Computed values

Compound; Case; Functional; Remark; Fermi-referenced Ru 3d5/2 XPS binding energy calibrated to a single measured peak [eV]; ΔBE(Ru 3d5/2) vs. the substrate peak [eV]
bare Ru(0001); "surface Ru atom (bonded to 9 Ru, and to Al of the adsorbate; level with the adsorbate-free surface's top heavy atom; one of 2 alike) beside reacted AlMeCl2 (split into CH3AlCl (on Ru) and Cl (on Ru)), coverage 0.99 per nm²"; RPBE ΔSCF on r2SCAN+rVV10 geometries; "its lab check passed, but had no case like this; other products may be lower"; 279.48; -0.52